Computed values

Compound & Symmetry & System & Functional & Remark & Result \\
\hline
Cr7Ge & P-4m2 & - & GGA-PBEsol & - & compression modulus 221 GPa \\
Se2SiTe2 & R-3m & - & r2SCAN+rVV10 & - & ΔEf -0.14 eV atom⁻¹ \\
Hf2N2O & Immm & - & HSE & - & ΔEf -2.19 eV atom⁻¹ \\
Si5Sr3Tm2 & P2_1/m & - & r²SCAN & - & volume 24.4 Å³ per atom \\
Be2Co3V & Pmma & - & r²SCAN & - & compression modulus 195 GPa \\
La4NiSb5 & P1 & - & r2SCAN+rVV10 & - & ΔEf -0.97 eV atom⁻¹ \\
C2O6Ta & Pbam & - & r2SCAN+rVV10 & - & ΔEf -1.91 eV atom⁻¹ \\
(21-30)-oriented AsKSn surface & P6_3mc & - & r2SCAN+rVV10 & - & specific surface energy 0.61 J/m² \\
Ac2Cu2O5 & Pbam & - & r2SCAN+U & - & ΔEf -2.44 eV atom⁻¹ \\
CoInO3 & Cmcm & - & r²SCAN & - & theoretical density 6.42 g/cm^3; decomposition energy ΔEd (compound minus competing phases) 110 meV/atom; cohesive energy 4.61 eV atom⁻¹ \\
(01-13)-oriented CuTe2Y surface & P3m1 & - & r²SCAN & - & specific surface energy 0.33 J/m² \\
Be4BC2 & R-3m & - & HSE & - & calculated minimum vertical gap between the valence and conduction bands 1.29 eV \\
AgKO2Tm & P2_1/m & - & r²SCAN & - & ΔEf -2.40 eV atom⁻¹ \\
AsCuFeO5 & Pnnm & - & HSE & - & calculated minimum vertical gap between the valence and conduction bands 3.72 eV; calculated Eg (with SOC) 3.67 eV \\
LaNbS6Sc2 & R3 & - & r2SCAN+rVV10 & the magnetic order is undecided & largest atomic magnetic moment 0.08 Bohr magnetons; μ_0M_s 0.00 T; unsigned degree of spin polarisation at EF 50 % \\
BOV3 & Cmcm & - & r²SCAN & - & volume 10.2 Å³ per atom \\
AlN4TaTi & P4_122 & - & r²SCAN & - & volume 10.9 Å³ per atom \\
Fe(OH)3·H2O & R3 & - & r2SCAN+U+rVV10 & - & volume 8.3 Å³ per atom \\
Ti2TaN2 & Cmc21 & - & r²SCAN & - & magnetic moment 0.00 Bohr magnetons per atom \\
MnFeSi2 & P21 & (110) surface & r²SCAN & - & specific surface energy 1.84 J/m² \\
Al4As11Ga7 & R3m & - & a photovoltaic cell's simulation (drift-diffusion, with HSE06's gap and AMSET on r2SCAN's bands) & - & η_cell under lamp irradiation 23.2 %; PV cell fill factor in lamplight 75 %; short-circuit current per unit incident power under lamp illumination 474 mA/W; open-circuit voltage under lamp illumination 0.65 V \\
SnNb2F12 & P-3 & no spin & r2SCAN+rVV10 & - & theoretical density 4.03 g/cm^3; cohesive energy 5.02 eV atom⁻¹ \\
GeRh2Sn6 & P6_3/mmc & - & r²SCAN & - & calculated E_gap 0.00 eV \\
GaNiO3 & P2_1/c & - & r2SCAN+U & - & largest atomic magnetic moment 1.56 Bohr magnetons; μ_0M_s 0.25 T; E(lowest non-FM order) − E(FM) 6 meV per magnetic atom \\